Calculated properties

## monoclinic HfO₂ (P2₁/c, monoclinic), defect pair of a N dopant on an O site and a Ta dopant on a Hf site, charge -1, spin 1/2, on the O site with 4 Hf at a mean 2.20 Å, about C1 symmetry, nucleus: Hf with 6 O at 2.05 to 2.26 Å and 1 N at 2.12 Å, 3.34 Å from the atom with the most spin
DD-PBE0 on HSE06 geometries results
remark: hardly checked against measurements for such a metal; the isotropic part lacks core polarization
A_iso(¹⁷⁷Hf): 19.1 MHz
¹⁷⁷Hf anisotropic hyperfine parameter b (A∥ = a + 2b): -0.36 MHz